Relaxed structures from a DFT study of F on N's site at the threading edge (a-type) dislocation in GaN (P63mc)

They can include metastable forms and reference structures, such as a clean host or a free molecule. Learned potentials proposed many of the starting structures, and made any amorphous part.

The defect in the dipole's cell (FGa340N339, charge +1, net moment 1 μB), relaxed in r2SCAN:
680
Lattice="27.1054 0 -0.0001 1.511 27.6512 -0.0001 0 0 10.3674" pbc="T T T"
Ga 26.251 1.76 -0.001
Ga 4.122 4.738 -0.001
Ga 17.973 9.803 0
Ga 21.073 9.771 0
Ga 24.164 9.849 0.001
Ga 27.196 10.04 0
Ga 19.518 12.54 0.002
Ga 22.58 12.563 0.003
Ga 16.484 12.675 0.001
Ga 25.595 12.755 0.001
Ga 18.017 15.379 0.003
Ga 24.042 15.447 0.008
Ga 15.058 15.655 0
Ga 26.99 15.764 0.001
Ga 12.067 15.858 0
Ga 2.9 15.972 0.001
Ga 9.04 16.013 0
Ga 5.968 16.055 0
Ga 22.471 18.096 0.024
Ga 16.679 18.41 0.006
Ga 25.361 18.483 0.001
Ga 13.667 18.603 0.003
Ga 1.292 18.686 0.006
Ga 10.608 18.747 0.001
Ga 4.385 18.797 0.003
Ga 7.503 18.817 0.001
Ga 18.506 21.208 0.033
Ga 23.433 21.172 0.022
Ga 15.455 21.305 0.002
Ga 26.606 21.359 0.013
Ga 2.694 21.499 0.003
Ga 9.104 21.548 0
Ga 12.294 21.456 0
Ga 5.901 21.564 0.001
Ga 21.065 23.671 0.021
Ga 17.486 23.928 0.004
Ga 24.581 23.939 0.012
Ga 14.117 24.095 0.001
Ga 27.973 24.122 0.005
Ga 4.207 24.255 0.001
Ga 7.505 24.294 -0.001
Ga 19.35 26.486 0.001
Ga 22.725 26.489 0.001
Ga 15.93 26.671 0
Ga 26.152 26.678 0.004
Ga 12.545 26.849 -0.001
Ga 2.451 26.855 0.002
Ga 19.58 17.908 0.07
N 5.21 7.797 1.948
N 6.779 7.807 1.949
N 17.976 9.816 1.944
N 21.076 9.78 1.944
N 24.168 9.86 1.944
N 14.905 9.952 1.945
N 11.877 10.143 1.943
N 27.209 10.053 1.942
N 3.034 10.377 1.922
N 8.942 10.418 1.921
N 5.987 10.651 1.897
N 19.523 12.563 1.937
N 22.57 12.585 1.937
N 16.5 12.703 1.941
N 25.581 12.775 1.94
N 13.507 12.914 1.942
N 1.434 13.068 1.936
N 10.531 13.135 1.936
N 4.436 13.294 1.928
N 7.525 13.314 1.927
N 21.033 15.298 1.918
N 18.042 15.43 1.934
N 24.023 15.471 1.939
N 15.078 15.682 1.943
N 26.973 15.784 1.943
N 12.083 15.879 1.942
N 2.886 15.991 1.94
N 9.055 16.032 1.939
N 5.969 16.07 1.939
N 19.569 18.111 1.928
N 22.484 18.117 1.931
N 16.682 18.436 1.942
N 25.368 18.501 1.942
N 13.674 18.622 1.945
N 1.291 18.699 1.947
N 4.385 18.805 1.946
N 7.508 18.824 1.945
N 10.616 18.759 1.945
N 18.559 21.144 1.936
N 19.521 1.526 1.963
N 16.193 1.584 1.963
N 22.856 1.572 1.965
N 12.818 1.746 1.962
N 26.251 1.729 1.964
N 2.561 1.915 1.966
N 9.421 1.928 1.965
N 5.995 2.092 1.972
N 17.882 4.276 1.958
N 21.163 4.262 1.958
N 24.47 4.335 1.959
N 14.587 4.369 1.959
N 0.73 4.497 1.962
N 11.243 4.535 1.961
N 4.168 4.71 1.97
N 7.818 4.728 1.97
N 19.523 7.008 1.952
N 22.731 7.03 1.952
N 16.323 7.072 1.952
N 25.953 7.144 1.953
N 13.121 7.21 1.953
N 2.092 7.361 1.95
N 9.892 7.412 1.95
N 23.498 21.181 1.959
N 15.465 21.303 1.955
N 26.608 21.352 1.964
N 2.694 21.492 1.956
N 9.108 21.543 1.952
N 12.299 21.453 1.952
N 5.903 21.557 1.953
N 21.03 23.625 1.988
N 17.503 23.883 1.965
N 24.573 23.905 1.975
N 14.125 24.068 1.961
N 27.969 24.091 1.965
N 4.205 24.232 1.961
N 10.802 24.218 1.959
N 7.507 24.276 1.96
N 19.35 26.453 1.971
N 22.715 26.454 1.972
N 15.937 26.636 1.964
N 26.146 26.64 1.968
N 2.448 26.822 1.965
N 12.551 26.819 1.962
N 5.833 26.975 1.966
N 9.179 26.974 1.965
Ga 19.919 19.948 2.47
Ga 22.169 19.95 2.474
Ga 17.85 0.672 2.59
Ga 21.193 0.671 2.591
Ga 14.47 0.83 2.591
Ga 24.588 0.829 2.594
Ga 0.891 1.008 2.594
Ga 11.082 1.009 2.592
Ga 4.309 1.178 2.59
Ga 7.679 1.179 2.59
Ga 16.217 3.436 2.589
Ga 19.52 3.378 2.59
Ga 22.83 3.422 2.59
Ga 12.88 3.589 2.59
Ga 26.186 3.568 2.591
Ga 2.483 3.755 2.595
Ga 9.498 3.772 2.594
Ga 5.995 3.971 2.595
Ga 17.908 6.12 2.59
Ga 21.134 6.105 2.59
Ga 14.685 6.214 2.589
Ga 24.373 6.176 2.59
Ga 0.528 6.333 2.589
Ga 11.448 6.377 2.588
Ga 3.817 6.533 2.59
Ga 8.174 6.554 2.591
Ga 19.518 8.845 2.593
Ga 16.4 8.913 2.593
Ga 22.649 8.867 2.593
Ga 25.756 8.979 2.594
Ga 13.321 9.053 2.593
Ga 1.7 9.186 2.595
Ga 10.289 9.244 2.594
Ga 4.61 9.554 2.587
Ga 7.376 9.57 2.586
Ga 17.977 11.644 2.593
Ga 21.057 11.605 2.593
Ga 24.132 11.688 2.594
Ga 14.94 11.793 2.593
Ga 27.153 11.894 2.592
Ga 11.941 11.993 2.59
Ga 3.007 12.197 2.59
Ga 8.97 12.238 2.589
Ga 5.986 12.406 2.589
Ga 19.51 14.373 2.592
Ga 22.577 14.395 2.593
Ga 16.489 14.53 2.594
Ga 25.588 14.603 2.594
Ga 13.514 14.759 2.59
Ga 1.44 14.898 2.592
Ga 10.523 14.965 2.59
Ga 4.447 15.097 2.593
Ga 7.504 15.118 2.592
Ga 21.048 17.079 2.594
Ga 18.033 17.24 2.6
Ga 24.03 17.288 2.595
Ga 15.109 17.524 2.592
Ga 26.946 17.62 2.594
Ga 12.101 17.715 2.591
Ga 2.867 17.813 2.594
Ga 5.952 17.89 2.592
Ga 9.045 17.854 2.591
Ga 16.94 20.253 2.602
Ga 25.118 20.315 2.606
Ga 1.142 20.522 2.597
Ga 13.829 20.453 2.592
Ga 4.317 20.631 2.592
Ga 10.677 20.589 2.59
Ga 7.502 20.652 2.59
Ga 19.157 22.93 2.587
Ga 22.932 22.936 2.606
Ga 15.742 23.127 2.587
Ga 26.338 23.167 2.594
Ga 2.574 23.319 2.591
Ga 12.419 23.285 2.588
Ga 5.867 23.39 2.59
Ga 9.139 23.377 2.589
Ga 21.034 25.544 2.591
Ga 17.594 25.725 2.592
Ga 24.482 25.737 2.597
Ga 14.197 25.904 2.591
Ga 27.895 25.922 2.595
Ga 4.172 26.071 2.592
Ga 7.505 26.119 2.59
Ga 10.831 26.06 2.59
N 17.912 6.124 4.543
N 21.127 6.112 4.544
N 14.71 6.214 4.542
N 24.347 6.181 4.542
N 0.447 6.325 4.539
N 11.533 6.364 4.538
N 3.562 6.492 4.519
N 8.435 6.511 4.519
N 19.515 8.842 4.537
N 16.402 8.904 4.536
N 22.642 8.862 4.536
N 13.339 9.039 4.535
N 25.74 8.969 4.534
N 1.661 9.167 4.53
N 10.331 9.222 4.53
N 4.538 9.539 4.499
N 7.451 9.555 4.499
N 17.967 11.631 4.532
N 21.055 11.595 4.532
N 24.139 11.674 4.532
N 14.935 11.78 4.534
N 27.157 11.881 4.532
N 11.94 11.975 4.533
N 3.003 12.192 4.521
N 8.976 12.233 4.521
N 5.987 12.371 4.509
N 19.499 14.35 4.523
N 22.586 14.372 4.524
N 16.488 14.525 4.532
N 25.59 14.598 4.532
N 13.512 14.744 4.535
N 1.444 14.889 4.531
N 10.519 14.955 4.531
N 4.452 15.082 4.526
N 7.498 15.102 4.526
N 21.039 17.012 4.504
N 18.072 17.243 4.522
N 23.993 17.292 4.524
N 15.139 17.517 4.537
N 26.924 17.612 4.538
N 12.112 17.706 4.537
N 2.859 17.806 4.537
N 9.045 17.846 4.536
N 5.948 17.884 4.536
N 20.238 19.864 4.538
N 21.814 19.876 4.527
N 13.89 20.449 4.549
N 4.299 20.635 4.547
N 10.695 20.589 4.545
N 7.501 20.655 4.544
N 17.846 0.691 4.558
N 21.195 0.693 4.559
N 14.471 0.85 4.554
N 24.585 0.854 4.557
N 0.888 1.035 4.557
N 11.084 1.031 4.556
N 4.313 1.21 4.561
N 7.675 1.209 4.56
N 19.519 3.392 4.551
N 22.827 3.44 4.551
N 16.218 3.451 4.551
N 12.889 3.603 4.551
N 26.176 3.587 4.552
N 2.47 3.77 4.559
N 9.512 3.783 4.558
N 5.995 4.031 4.571
N 17.114 20.25 4.551
N 24.946 20.306 4.559
N 28.19 20.522 4.552
N 19.197 22.939 4.558
N 22.865 22.958 4.574
N 15.773 23.132 4.555
N 26.307 23.176 4.561
N 2.562 23.335 4.554
N 12.432 23.295 4.552
N 5.864 23.404 4.551
N 9.142 23.389 4.55
N 21.032 25.57 4.569
N 17.6 25.739 4.559
N 24.471 25.756 4.564
N 14.203 25.922 4.555
N 27.887 25.945 4.558
N 4.173 26.097 4.557
N 7.505 26.139 4.554
N 10.831 26.081 4.555
Ga 4.881 7.718 5.086
Ga 7.111 7.732 5.086
Ga 16.189 1.611 5.181
Ga 19.521 1.551 5.182
Ga 22.86 1.602 5.183
Ga 12.818 1.771 5.181
Ga 26.249 1.758 5.183
Ga 2.557 1.94 5.183
Ga 9.424 1.95 5.181
Ga 5.995 2.126 5.179
Ga 17.882 4.29 5.179
Ga 21.162 4.279 5.18
Ga 14.592 4.384 5.177
Ga 24.465 4.353 5.179
Ga 0.71 4.511 5.176
Ga 11.262 4.545 5.175
Ga 4.121 4.737 5.183
Ga 7.865 4.754 5.182
Ga 19.522 7.011 5.18
Ga 22.719 7.034 5.18
Ga 16.333 7.072 5.179
Ga 25.909 7.145 5.178
Ga 13.166 7.207 5.176
Ga 1.945 7.353 5.178
Ga 10.041 7.4 5.177
Ga 17.972 9.803 5.183
Ga 21.073 9.77 5.184
Ga 24.165 9.849 5.184
Ga 14.908 9.939 5.182
Ga 27.194 10.044 5.183
Ga 11.893 10.128 5.181
Ga 3.011 10.376 5.177
Ga 8.967 10.415 5.176
Ga 5.989 10.576 5.165
Ga 19.517 12.539 5.185
Ga 22.58 12.562 5.186
Ga 16.492 12.686 5.183
Ga 25.59 12.763 5.184
Ga 13.496 12.892 5.182
Ga 1.444 13.057 5.182
Ga 10.523 13.121 5.181
Ga 4.451 13.266 5.18
Ga 7.512 13.286 5.18
Ga 21.039 15.249 5.189
Ga 18.047 15.411 5.185
Ga 24.022 15.466 5.186
Ga 15.07 15.66 5.184
Ga 26.983 15.768 5.186
Ga 12.073 15.861 5.184
Ga 2.896 15.974 5.185
Ga 9.042 16.014 5.184
Ga 5.967 16.055 5.183
Ga 19.641 18.084 5.157
Ga 22.421 18.12 5.177
Ga 16.716 18.413 5.192
Ga 25.335 18.479 5.199
Ga 13.687 18.604 5.186
Ga 1.276 18.685 5.19
Ga 10.615 18.747 5.185
Ga 4.379 18.797 5.187
Ga 7.504 18.817 5.185
Ga 18.816 21.126 5.152
Ga 23.219 21.134 5.193
Ga 15.548 21.296 5.179
Ga 26.517 21.341 5.185
Ga 2.665 21.494 5.186
Ga 9.111 21.546 5.183
Ga 12.323 21.453 5.182
Ga 5.894 21.562 5.184
Ga 21.041 23.698 5.195
Ga 17.512 23.903 5.186
Ga 24.559 23.919 5.195
Ga 14.13 24.085 5.183
Ga 27.959 24.109 5.188
Ga 10.8 24.234 5.182
Ga 4.202 24.25 5.184
Ga 7.505 24.291 5.183
Ga 19.346 26.491 5.183
Ga 22.723 26.493 5.186
Ga 15.934 26.666 5.184
Ga 26.146 26.67 5.188
Ga 2.448 26.85 5.185
Ga 12.547 26.845 5.183
Ga 5.836 27 5.182
Ga 9.173 26.998 5.182
N 19.521 1.526 7.147
N 16.194 1.583 7.147
N 22.855 1.571 7.149
N 12.818 1.745 7.146
N 26.251 1.728 7.147
N 2.561 1.915 7.149
N 9.421 1.928 7.149
N 17.882 4.275 7.141
N 21.163 4.262 7.142
N 24.47 4.334 7.143
N 14.588 4.369 7.142
N 0.729 4.496 7.145
N 11.243 4.535 7.145
N 19.523 7.008 7.135
N 22.731 7.03 7.136
N 16.323 7.072 7.136
N 25.953 7.144 7.136
N 13.121 7.21 7.136
N 2.092 7.361 7.134
N 9.892 7.412 7.134
N 5.21 7.797 7.132
N 6.779 7.807 7.132
N 17.976 9.815 7.128
N 21.076 9.779 7.128
N 24.168 9.859 7.127
N 14.905 9.953 7.128
N 11.877 10.144 7.126
N 27.209 10.054 7.125
N 3.033 10.377 7.106
N 8.942 10.418 7.105
N 5.987 10.651 7.081
N 19.523 12.56 7.121
N 22.571 12.582 7.121
N 16.501 12.704 7.123
N 25.58 12.776 7.123
N 13.507 12.914 7.126
N 1.434 13.069 7.12
N 10.531 13.135 7.119
N 4.436 13.294 7.111
N 7.525 13.315 7.111
N 21.034 15.288 7.112
N 18.046 15.432 7.118
N 24.02 15.474 7.117
N 15.079 15.684 7.127
N 26.972 15.786 7.127
N 12.084 15.88 7.125
N 2.885 15.992 7.123
N 9.055 16.032 7.122
N 5.968 16.07 7.122
N 19.577 18.107 7.089
N 22.477 18.12 7.09
N 16.687 18.437 7.129
N 25.361 18.501 7.135
N 13.677 18.622 7.128
N 1.287 18.699 7.13
N 4.384 18.804 7.129
N 7.508 18.824 7.128
N 10.617 18.759 7.128
N 18.612 21.134 7.113
N 23.44 21.162 7.117
N 15.481 21.304 7.127
N 26.596 21.353 7.13
N 2.69 21.491 7.136
N 9.109 21.543 7.135
N 12.304 21.453 7.133
N 5.902 21.557 7.136
N 14.127 24.066 7.143
N 27.968 24.09 7.147
N 4.205 24.231 7.144
N 10.803 24.217 7.143
N 7.507 24.276 7.143
N 15.938 26.634 7.148
N 2.448 26.821 7.148
N 12.551 26.818 7.146
N 5.833 26.975 7.149
N 9.179 26.974 7.148
N 5.995 2.092 7.156
N 4.168 4.71 7.154
N 7.818 4.728 7.154
N 21.024 23.62 7.175
N 17.508 23.874 7.154
N 24.568 23.896 7.159
N 19.351 26.452 7.155
N 22.713 26.451 7.157
N 26.144 26.637 7.151
Ga 19.958 19.917 7.528
Ga 17.851 0.671 7.774
Ga 21.193 0.669 7.775
Ga 14.47 0.829 7.773
Ga 24.588 0.827 7.777
Ga 0.891 1.007 7.777
Ga 11.082 1.009 7.775
Ga 4.309 1.178 7.774
Ga 7.679 1.179 7.773
Ga 16.218 3.436 7.773
Ga 19.52 3.378 7.774
Ga 22.83 3.421 7.774
Ga 12.881 3.589 7.773
Ga 26.185 3.567 7.775
Ga 2.483 3.755 7.779
Ga 9.498 3.772 7.777
Ga 5.995 3.971 7.779
Ga 17.908 6.12 7.774
Ga 21.134 6.105 7.774
Ga 14.685 6.214 7.773
Ga 24.373 6.175 7.774
Ga 0.528 6.333 7.773
Ga 11.448 6.377 7.771
Ga 3.817 6.533 7.774
Ga 8.174 6.554 7.774
Ga 19.518 8.845 7.776
Ga 16.4 8.912 7.776
Ga 22.649 8.866 7.777
Ga 25.757 8.979 7.778
Ga 13.321 9.053 7.776
Ga 1.7 9.186 7.778
Ga 10.289 9.244 7.777
Ga 4.61 9.554 7.77
Ga 7.376 9.57 7.77
Ga 17.976 11.643 7.777
Ga 21.057 11.604 7.776
Ga 24.133 11.687 7.777
Ga 14.94 11.793 7.775
Ga 27.153 11.894 7.775
Ga 11.941 11.993 7.773
Ga 3.007 12.197 7.774
Ga 8.97 12.239 7.772
Ga 5.986 12.406 7.772
Ga 19.506 14.368 7.776
Ga 22.581 14.391 7.775
Ga 16.489 14.531 7.771
Ga 25.587 14.604 7.775
Ga 13.515 14.76 7.773
Ga 1.44 14.898 7.776
Ga 10.523 14.966 7.773
Ga 4.446 15.098 7.776
Ga 7.504 15.118 7.775
Ga 21.042 17.075 7.752
Ga 18.044 17.242 7.765
Ga 24.021 17.285 7.782
Ga 15.111 17.525 7.775
Ga 26.945 17.62 7.781
Ga 12.102 17.715 7.774
Ga 2.866 17.813 7.778
Ga 5.952 17.89 7.776
Ga 9.046 17.854 7.775
Ga 22.241 19.89 7.84
Ga 16.954 20.259 7.76
Ga 25.112 20.325 7.779
Ga 1.136 20.523 7.773
Ga 13.835 20.454 7.765
Ga 4.316 20.631 7.773
Ga 10.679 20.589 7.77
Ga 7.502 20.652 7.772
Ga 19.155 22.919 7.774
Ga 22.929 22.928 7.792
Ga 15.744 23.126 7.768
Ga 26.339 23.166 7.778
Ga 2.574 23.319 7.774
Ga 12.42 23.285 7.77
Ga 5.867 23.39 7.773
Ga 9.139 23.377 7.772
Ga 21.033 25.538 7.776
Ga 17.595 25.721 7.768
Ga 24.48 25.733 7.777
Ga 14.198 25.903 7.772
Ga 27.894 25.921 7.777
Ga 4.172 26.071 7.775
Ga 7.505 26.118 7.773
Ga 10.832 26.059 7.772
N 17.848 0.687 9.742
N 21.194 0.689 9.743
N 14.471 0.853 9.737
N 24.587 0.859 9.739
N 0.89 1.039 9.741
N 11.083 1.034 9.739
N 4.314 1.212 9.744
N 7.675 1.21 9.744
N 16.219 3.45 9.734
N 19.519 3.391 9.735
N 22.826 3.439 9.735
N 12.889 3.604 9.734
N 26.177 3.589 9.735
N 2.47 3.771 9.742
N 9.512 3.784 9.742
N 17.912 6.124 9.727
N 21.127 6.111 9.727
N 14.71 6.214 9.725
N 24.347 6.181 9.726
N 0.447 6.325 9.723
N 11.532 6.363 9.722
N 3.562 6.492 9.703
N 8.435 6.511 9.703
N 19.515 8.842 9.721
N 16.403 8.904 9.72
N 22.641 8.863 9.72
N 13.338 9.037 9.718
N 25.74 8.968 9.718
N 1.662 9.165 9.713
N 10.33 9.221 9.713
N 4.539 9.538 9.682
N 7.451 9.555 9.682
N 17.967 11.632 9.716
N 21.055 11.597 9.716
N 24.138 11.675 9.716
N 14.93 11.773 9.716
N 27.161 11.875 9.715
N 11.937 11.973 9.717
N 3.004 12.19 9.705
N 8.975 12.231 9.705
N 5.988 12.37 9.692
N 19.498 14.359 9.709
N 22.589 14.377 9.708
N 16.468 14.508 9.71
N 25.604 14.582 9.713
N 13.503 14.74 9.718
N 1.451 14.885 9.714
N 10.515 14.953 9.714
N 4.455 15.08 9.71
N 7.497 15.1 9.709
N 21.04 17.056 9.678
N 18.023 17.213 9.697
N 24.032 17.255 9.709
N 15.115 17.51 9.72
N 26.946 17.605 9.722
N 12.1 17.702 9.72
N 2.869 17.803 9.72
N 9.041 17.844 9.719
N 5.951 17.882 9.719
F 19.626 19.747 9.72
N 22.358 19.824 9.695
N 16.966 20.259 9.721
N 25.114 20.326 9.731
N 13.838 20.448 9.724
N 1.137 20.524 9.729
N 4.315 20.635 9.728
N 10.679 20.588 9.726
N 7.501 20.655 9.727
N 19.171 22.893 9.748
N 15.753 23.136 9.741
N 26.331 23.189 9.746
N 2.571 23.339 9.738
N 12.424 23.298 9.735
N 5.867 23.406 9.734
N 9.14 23.39 9.734
N 17.599 25.745 9.737
N 24.479 25.768 9.744
N 14.2 25.928 9.737
N 27.893 25.954 9.741
N 4.175 26.1 9.74
N 7.506 26.141 9.738
N 10.829 26.084 9.738
N 5.996 4.032 9.755
N 22.909 22.963 9.761
N 21.03 25.548 9.754
Ga 4.882 7.717 10.269
Ga 7.111 7.732 10.27
Ga 5.989 10.575 10.348
Ga 16.19 1.61 10.365
Ga 19.521 1.55 10.366
Ga 22.86 1.602 10.366
Ga 12.817 1.773 10.365
Ga 2.558 1.942 10.366
Ga 9.424 1.952 10.365
Ga 5.995 2.128 10.363
Ga 17.882 4.29 10.363
Ga 21.161 4.278 10.364
Ga 14.593 4.383 10.361
Ga 24.464 4.353 10.362
Ga 0.711 4.512 10.36
Ga 11.262 4.545 10.358
Ga 7.865 4.755 10.366
Ga 19.522 7.011 10.364
Ga 22.718 7.034 10.363
Ga 16.334 7.072 10.362
Ga 25.909 7.145 10.361
Ga 13.165 7.206 10.36
Ga 1.946 7.352 10.361
Ga 10.041 7.4 10.36
Ga 14.906 9.935 10.366
Ga 11.892 10.126 10.365
Ga 3.012 10.374 10.361
Ga 8.966 10.414 10.36
Ga 13.493 12.889 10.365
Ga 1.446 13.055 10.365
Ga 10.521 13.12 10.364
Ga 4.451 13.265 10.364
Ga 7.512 13.285 10.364
Ga 21.045 15.256 10.365
Ga 10.796 24.238 10.366
Ga 5.837 27.003 10.366
Ga 9.172 27.001 10.365
